Calculated properties

crystal	symmetry	method	electron band mass [mₑ]
Sn$_{2}$SiGeO$_{8}$	#47	GGA-PBEsol	0.22
magnesium zinc chloride (MgZn$_{3}$Cl$_{8}$)	#1	GGA-PBEsol	0.46